First-principles data

six-coordinate site of α-AlF3(01-12), top Al atom (originally bonded to 6 F) carrying 2 CH3CN, A = 1.92 nm² per surface cell | r2SCAN+rVV10 (remark: a state may be metastable) | Bader charge of the Al atom: 2.63 e | total Bader charge of the ligands: 0.10 e | outward displacement of the Al atom: 1.40 Å | length of the Al atom's shortest bond to the surface: 1.76 Å | number of the Al atom's remaining bonds to the surface: 3